First-principles data

When La₂MgPd₃As₄ in P4̄m2, no. 115 is calculated with r²SCAN, the E_f is -1.01 eV/atom.
When Mo₃OsBe₈ in P3m1, no. 156 is calculated with r²SCAN, the E_f is -0.36 eV/atom.
When Ca2PaS4 in Pbam is calculated with r²SCAN, the E_f is -2.19 eV/atom.
We ran r2SCAN+U on MnFe(PO₄)₂ in Pmn2₁, no. 31 and found that its E_f is -2.26 eV/atom.
When CoAuTe₄ in P2/m, no. 10 is calculated with r2SCAN+rVV10, the E_f is -0.13 eV/atom.
When Th3HgC in Pm-3m is calculated with r²SCAN, the E_f is -0.29 eV/atom.
When YAgPd₆O₈ in Pm3̄, no. 200 is calculated with r²SCAN, the E_f is -1.06 eV/atom.
When CaSc₂Au₃ in P4/mmm, no. 123 is calculated with r²SCAN, the E_f is -0.85 eV/atom.
We ran r²SCAN on Ni2SiP in Pmmn and found that its E_f is -0.42 eV/atom.
We ran r²SCAN on NiPd₃As₂ in Ibam, no. 72 and found that its E_f is -0.30 eV/atom.
When Sr₂Au₃In₅ in Cmc2₁, no. 36 is calculated with r²SCAN, the E_f is -0.59 eV/atom.
When Ca₃Al₂As₄ in Pnnm, no. 58 is calculated with r²SCAN, the E_f is -1.15 eV/atom.
We ran r²SCAN on URh₃B in Pm3̄m, no. 221 and found that its E_f is -0.69 eV/atom.
When Y₂ZnSe in Cmcm, no. 63 is calculated with r²SCAN, the E_f is -1.23 eV/atom.
We ran r²SCAN on Ba₂Pd₂Al in Fdd2, no. 43 and found that its E_f is -0.61 eV/atom.
We ran r²SCAN on LaPdGa₂Si in Imm2, no. 44 and found that its E_f is -0.78 eV/atom.